First-principles data

| formula | space group | system | functional | remark | quadrupole interaction constant eQV_zz/h for zirconium-91 [MHz] | asymmetry parameter η |
|---|---|---|---|---|---|---|
| monoclinic ZrO2 | P21/c | Cu on Zr's site, charge +1, spin 1, about C1 symmetry, nucleus: Zr with 7 O at 2.07 to 2.19 Å, 4.46 Å from the atom with the most spin | hybrid DFT (HSE06) | not checked against measurements; a lower, rearranged state exists | -43.9 | 0.18 |